Computed values

InScZnO4 (R3m) | LDA | electron effective mass: 0.26 m0
Rb3KSe2 (P-4m2) | r2SCAN | electron effective mass: 0.33 m0